* Ti on Si's site near the interface of SiO2 on the polar faces of 4H-SiC, 1.3 Å into the 4H-SiC from interface 2, the C face, (000-1), of 4H-SiC against SiO2, at a site bonded to 4 C: HSE06 hybrid DFT (remark: one site in one model; one charge is only metastable; includes a wider rearrangement of the stack; not converged with the cell's size; its depth differs with its charge) vertical -3 → -2 trap level referenced to the VBM of 4H-SiC 3.80 eV, ionic relaxation energy in charge state -2 after a vertical transition from charge state -3 0.55 eV, configuration coordinate displacement ΔQ for the -2/-3 transition 1.8 amu^½ Å
* near-interface carbon interstitial in Al2O3/4H-SiC(0001), 4.0 Å into the amorphous Al2O3 from interface 2, the C face, (000-1), of 4H-SiC against Al2O3, bonded to 1 Al + 2 O at charge +2, bonded to 5 Al at charge -4: HSE06 hybrid DFT (remark: one site in one model; a metastable level; not converged with the cell's size; this method missed its lab check; includes rebonding) vertical +2 → +1 trap level referenced to the VBM of 4H-SiC 3.12 eV, ionic relaxation energy in charge state +1 after a vertical transition from charge state +2 2.03 eV, configuration coordinate displacement ΔQ for the +2/+1 transition 7.1 amu^½ Å